SrPo4Te3 (space group P3121, #152) by r²SCAN+rVV10 → density 7.35 g/cm³, energy above competing phases 27 meV/atom, cohesive energy 2.88 eV/atom
ZnInPS (space group R3m, #160) by r²SCAN+rVV10 → density 4.45 g/cm³, energy above competing phases 69 meV/atom, cohesive energy 3.33 eV/atom
Nb6V3O11 (space group P1, #1) by r²SCAN+U → largest atomic moment 2.11 μB, magnetisation 0.00 T, lead of parallel spins over the best other order -141 meV per magnetic atom
ordered Ga0.25Al0.75P (space group P3m1, #156), temperature: 300, grain: 20 by Boltzmann equation in r²SCAN+rVV10 → mean lattice thermal conductivity at 300 K by the Boltzmann equation in r2SCAN 55.56 W/(m K), lattice thermal conductivity in its worst direction at 300 K by the Boltzmann equation in r2SCAN 37.60 W/(m K), ratio of the best direction's lattice thermal conductivity to the worst's at 300 K by the Boltzmann equation in r2SCAN 1.72, mean width of the phonons, as a share of their frequency, at 300 K by the Boltzmann equation in r2SCAN 0.43 %, share of the lattice thermal conductivity that is tunnelling between modes at 300 K by the Boltzmann equation in r2SCAN 0.13 %, mean lattice thermal conductivity in r2SCAN with dispersion forces at 300 K in grains of 20 nm 8 W/(m K)
NaBiCl4 (space group P21212) by an optimally tuned hybrid with spin-orbit coupling → theoretical band gap 4.3 eV
BeWO4 (space group F-43m) by r2SCAN → density 3.58 g/cm³, energy above competing phases 45 meV/atom, cohesive energy 6.34 eV/atom
SrHoNiH5 (space group P21/m, #11), gap: HSE06, wavelength: 193, period: 100, width: 30, height: 120 by r²SCAN with the gap of HSE06, with independent particles → film's refractive index n at 193 nm 2.21, film's extinction coefficient k at 193 nm 1.23
ZrSe2 (zirconium(IV) selenide) (space group R-3m, #166) by r²SCAN+rVV10 → volume 26 Å³ per atom